Computed values

We ran hybrid DFT (HSE06) on the Si_2O≡Si• dangling bond with added SH, near the HfO₂/Si(001) interface (0.6 Å deep in Si, interface 2, bottom Si(001)/HfO₂ interface) (remark: one site in one model; the site was built around H, so may be tight; a lower structure may be missing; the passivant also bonds to other atoms; not checked against measurements) and found that its binding energy (positive if bound) relative to a free SH radical, charge 0 before and after is 3.20 eV, its binding energy (positive if bound) relative to a free SH radical, Fermi level at the VBM of Si is 2.88 eV, its SH binding energy vs. the free radical, positive when bound, EF at Si mid-gap is 3.20 eV and its Eb relative to an isolated SH radical (positive if bound), EF at the conduction-band minimum of Si is 3.08 eV.